Crystal & Case & Method & Remark & Energy of the final state relative to the neutral site alone and H2 in the gas [eV] \\
\hline
O vacancy near the interface of orthorhombic Hf0.5Zr0.5O2(100) on amorphous SiO2 & 0.7 Å into the orthorhombic Hf0.5Zr0.5O2 from interface 1, total charge 0, reaction: the O vacancy + H2 → 2 H on its cations & RPBE & one path at one site in one model; the H2 is bound to the site; not checked against measurements & -0.84 \\
O vacancy near the amorphous Al2O3/amorphous In3GaZn2O8 interface & 0.4 Å into the amorphous Al2O3 from interface 1, total charge 0, reaction: the O vacancy + H2 → 2 H on its cations & r2SCAN+rVV10 & one path at one site in one model; may include a change elsewhere in the stack; not checked against measurements & -0.81 \\
O vacancy near the amorphous HfO2/amorphous InGa3Zn2O8 interface & 5.5 Å into the amorphous HfO2 from interface 2, total charge 0, reaction: the O vacancy + H2 → 2 H on its cations & r2SCAN+rVV10 & one path at one site in one model; the H2 is bound to the site; may include a change elsewhere in the stack; not checked against measurements & -1.48 \\
vacant O site near the boundary between non-crystalline SiO2 and non-crystalline InGaZnO4 (model 2) & 1.3 Å into the amorphous InGaZnO4 from interface 2, total charge 0, reaction: the O vacancy + H2 → 2 H on its cations & DFT-HSE06 & one path at one site in one model; an end point may not be fully relaxed; not checked against measurements & 0.36 \\
an O vacancy near the interface of amorphous Al2O3 on amorphous InGaZnO4 & 2.0 Å into the amorphous Al2O3 from interface 2, total charge 0, reaction: the O vacancy + H2 → 2 H on its cations & DFT-r2SCAN & one path at one site in one model; may include a change elsewhere in the stack; not checked against measurements & -0.37 \\
O vacancy near the amorphous Al2O3/β-Ga2O3(-201) interface & 1.4 Å into the amorphous Al2O3 from interface 1, total charge 0, reaction: the O vacancy + H2 → 2 H on its cations & HISS & one path at one site in one model; not checked against measurements & -1.00 \\